{"compound": "NaYS4", "space_group": "P4/nbm", "method": "HSE06", "calculated lowest direct bandgap [eV]": 2.67, "bandgap calculated with spin–orbit coupling (SOC) [eV]": 1.88}
{"compound": "Al6AsP5", "space_group": "P31m", "method": "r2SCAN+rVV10", "calculated lowest direct bandgap [eV]": 2.44}